bare Co(0001) surface, surface Co atom (bonded to 9 Co, and to C of the adsorbate; 0.1 Å above the adsorbate-free surface's top heavy atom; one of 3 alike) beside the adsorbed product of the step InMe3 → InMe2* + Me*, at a coverage of 1.19/nm² by RPBE ΔSCF on r2SCAN+rVV10 geometries (remark: its lab check passed, but had no case like this; the product may have lower forms; about the mean of a spin-split line) → EB(Co 2p3/2) − EB(substrate Co 2p3/2) -0.13 eV